First-principles data

Q: What does N12 give for Hf3 In4 (P4/mbm)?
A: The electronic density of states near the Fermi level (within about 0.4 eV) is 0.704 states/eV per atom.

Q: What does DFT-PBEsol give for Co4NiCu (R3)?
A: The electronic density of states near the Fermi level (within about 0.4 eV) is 1.037 states/eV per atom, the spin polarisation in the vicinity of the Fermi level is -63.88 % and the highest spin magnetic moment among all atomic sites is 1.670 μB.

Q: What does DFT (LDA) give for Bi2 Pd1 Sn6 (P31m)?
A: The electronic density of states near the Fermi level (within about 0.4 eV) is 0.449 states/eV per atom.

Q: What does r²SCAN+rVV10 give for Sb substituting for Sn in VSnS2Se2 (P-3m1) (1 in 4)?
A: The electronic density of states near the Fermi level (within about 0.4 eV) is 0.406 states/eV per atom, the spin polarisation in the vicinity of the Fermi level is 67.21 %, the net magnetic moment of the simulation cell (spin only) is 4.43 μB and the highest spin magnetic moment among all atomic sites is 1.422 μB.

Task: estimate the DFT-HSE06 result for tin-site indium (InSn) in Ag6 Sb1 Sn1 (P4/mmm) (1-in-4 replacement).
Answer: electronic density of states near the Fermi level (within about 0.4 eV) 0.255 states/eV per atom

Q: What does rVV10 give for NbSe2 (P63/mmc)?
A: The electronic density of states near the Fermi level (within about 0.4 eV) is 0.643 states/eV per atom.

Q: What does SCAN+rVV10 give for a neutral carbon-site vacancy (v_C) (next to 3 Hf and 3 V) in Al2 C2 Hf1 V3 (P3m1) (32 atoms/cell)?
A: The electronic density of states near the Fermi level (within about 0.4 eV) is 0.583 states/eV per atom.

Q: What does vdW-DF3-opt2 give for a neutral Si vacancy (site 7 of 8) in Pt5Ni3Si8 (Pm) (32-atom cell)?
A: The electronic density of states near the Fermi level (within about 0.4 eV) is 0.272 states/eV per atom.

Q: What does optPBE-vdW give for a neutral tantalum antisite on the niobium site (TaNb) in C1 Nb1 Ta1 (P3m1) (27 atoms/cell)?
A: The electronic density of states near the Fermi level (within about 0.4 eV) is 0.352 states/eV per atom.

Task: estimate the DFT (LDA) result for Ni substituting for Al (6-fold site) in Y3Ag2Al7 (C2/m) (1 in 21).
Answer: electronic density of states near the Fermi level (within about 0.4 eV) 0.453 states/eV per atom

Q: What does HSEsol give for Al1 B1 Ba2 Pd6 (C2/m)?
A: The electronic density of states near the Fermi level (within about 0.4 eV) is 0.314 states/eV per atom.

Task: estimate the DFT (LDA) result for silver-site copper (CuAg) in Ag1 In1 Y4 (P4/mmm) (1-in-4 replacement).
Answer: electronic density of states near the Fermi level (within about 0.4 eV) 1.214 states/eV per atom

Task: estimate the DFT-PBEsol result for a neutral interstitial hydrogen atom (H_i) in Ba1 Ir1 O6 Sc1 (P312) (27 atoms/cell) (remark: doubtful: the cell isn't fully relaxed).
Answer: electronic density of states near the Fermi level (within about 0.4 eV) 0.458 states/eV per atom, spin polarisation in the vicinity of the Fermi level 21.90 %, net magnetic moment of the simulation cell (spin only) 1.96 μB and highest spin magnetic moment among all atomic sites 0.866 μB

Task: estimate the DFT-PBEsol result for Ca2ScMoO6 (C2/m).
Answer: electronic density of states near the Fermi level (within about 0.4 eV) 0.383 states/eV per atom, spin polarisation in the vicinity of the Fermi level 36.75 % and highest spin magnetic moment among all atomic sites 0.392 μB

Q: What does DFT-HSE06 give for Nb3 Ta4 V1 (P4/mmm)?
A: The electronic density of states near the Fermi level (within about 0.4 eV) is 1.160 states/eV per atom.

Q: What does r²SCAN+rVV10 give for a neutral hafnium-site vacancy (VHf) (site 2 of 2) in Hf2 Ir1 O8 W1 (Cmm2) (24 atoms/cell)?
A: The electronic density of states near the Fermi level (within about 0.4 eV) is 0.420 states/eV per atom.

Q: What does DFT-HSE06 give for the (10-10) surface plane of Mg2 Ni1 Si1 (P6_3/mmc) (10.6-Å-thick slab)?
A: The electronic density of states near the Fermi level (within about 0.4 eV) is 0.273 states/eV per atom.

Q: What does DFT-HSE06 give for Ti5Ru4Al (P4/mmm)?
A: The electronic density of states near the Fermi level (within about 0.4 eV) is 0.381 states/eV per atom.

Q: What does DFT (LDA) give for Ca2RhPt3 (R-3m)?
A: The electronic density of states near the Fermi level (within about 0.4 eV) is 0.537 states/eV per atom.

Task: estimate the DFT-PBEsol result for C1 Cr3 Ge1 (Cmcm).
Answer: electronic density of states near the Fermi level (within about 0.4 eV) 1.017 states/eV per atom, spin polarisation in the vicinity of the Fermi level 4.32 % and highest spin magnetic moment among all atomic sites 0.600 μB

Q: What does DFT-r2SCAN give for cobalt-site scandium (ScCo) in CsCl-type CoFe (6.25% Sc-doped)?
A: The electronic density of states near the Fermi level (within about 0.4 eV) is 0.387 states/eV per atom, the spin polarisation in the vicinity of the Fermi level is -27.01 %, the net magnetic moment of the simulation cell (spin only) is 72.68 μB and the highest spin magnetic moment among all atomic sites is 3.076 μB.

Task: estimate the TASK result for nickel-site gold (AuNi) in Ge1 Ni2 Pd2 Si1 (P4mm) (1-in-8 replacement).
Answer: electronic density of states near the Fermi level (within about 0.4 eV) 0.277 states/eV per atom

Task: estimate the DFT-r2SCAN result for SrY2Al9 (R-3m).
Answer: electronic density of states near the Fermi level (within about 0.4 eV) 0.417 states/eV per atom

Task: estimate the DFT-r2SCAN result for Au2 Cu3 In1 Sn6 (Cm).
Answer: electronic density of states near the Fermi level (within about 0.4 eV) 0.339 states/eV per atom

Task: estimate the GAM result for a neutral tin-site vacancy (VSn) in Mg1 Pd4 Sc1 Sn2 (R-3m) (32 atoms/cell).
Answer: electronic density of states near the Fermi level (within about 0.4 eV) 0.440 states/eV per atom

Q: What does vdW-DF-cx give for selenium-site antimony (SbSe) in Re1 S6 Se2 Ta3 (Cm) (1-in-4 replacement)?
A: The electronic density of states near the Fermi level (within about 0.4 eV) is 0.331 states/eV per atom.

Task: estimate the rev-vdW-DF2 result for Mo7 Nb9 (Pm-3m).
Answer: electronic density of states near the Fermi level (within about 0.4 eV) 0.740 states/eV per atom

Task: estimate the DFT-r2SCAN result for Fe2 Mn1 Ni5 Pt2 (C2/m).
Answer: electronic density of states near the Fermi level (within about 0.4 eV) 0.581 states/eV per atom, spin polarisation in the vicinity of the Fermi level -46.53 % and highest spin magnetic moment among all atomic sites 3.655 μB

Task: estimate the vdW-DF3-opt1 result for silicon-site antimony (SbSi) (next to 1 Mo, 5 Si and 4 W) in Mo2 Si10 Ta1 W2 (I4/mmm) (2.5% Sb-doped).
Answer: electronic density of states near the Fermi level (within about 0.4 eV) 0.176 states/eV per atom

Task: estimate the DFT-r2SCAN result for C1 La2 N1 Ni4 Sb2 (C2/m).
Answer: electronic density of states near the Fermi level (within about 0.4 eV) 0.680 states/eV per atom, G_VRH 48.89 GPa, E_VRH 128.5 GPa, enthalpy of mixing ΔH_mix from the Cmcm end members LaNi2SbN and LaNi2SbC 1.805 meV atom⁻¹, Poisson's ratio (Voigt–Reuss–Hill average) 0.314 and polycrystalline P-wave velocity 4.806 km/s

Task: estimate the DFT-HSE06 result for Bi1 In2 Ni4 Sn5 (P-42m).
Answer: electronic density of states near the Fermi level (within about 0.4 eV) 0.338 states/eV per atom and enthalpy of mixing ΔH_mix from the P42/mcm end members Ni2InSn3 and Ni2InBi3 23.38 meV atom⁻¹

Q: What does DFT-HSE06 give for a neutral molybdenum antisite on the tantalum site (MoTa) in Mo1 N3 Ta2 (P-6m2) (24 atoms/cell)?
A: The electronic density of states near the Fermi level (within about 0.4 eV) is 0.304 states/eV per atom.